Calculated properties

## gas-phase reaction Ru(MeCp)(dmpd) + NH3 → Ru(MeCp)(NH2) + Hdmpd, dmpd: 2,4-dimethylpentadienyl
transition-state theory on PBE0-D3(BJ) results
remark: not checked against measurements; the saddle lies below the separated products; the barrier from the reactants' complex may be much higher
decadic logarithm of the rate per molecule (s⁻¹) at T = 200 °C with 100 Pa of the co-reactant: -13.3
decadic logarithm of the rate per molecule (s⁻¹) at T = 300 °C with 100 Pa of the co-reactant: -9.2
decadic logarithm of the rate per molecule (s⁻¹) at T = 400 °C with 100 Pa of the co-reactant: -6.4

## I atom transfer from adsorbed SiClI3 to the Si-terminated NbSi2(10-12) surface, leaving SiClI2*
harmonic transition-state theory on optB88-vdW//rev-vdW-DF2 results
remark: the same calculation in rev-vdW-DF2 missed its lab check on barriers; the surface itself rearranges
log10 of the forward rate coefficient in s⁻¹ at 200 °C: 12.1
log10 of the forward rate coefficient in s⁻¹ at 300 °C: 12.2
log10 of the forward rate coefficient in s⁻¹ at 400 °C: 12.3
lg(k_rev/s⁻¹) at 300 °C, site-normalised, unit coverages: -1.5
log10 γ at 300 °C, γ = reaction probability per gas-surface collision: 0.0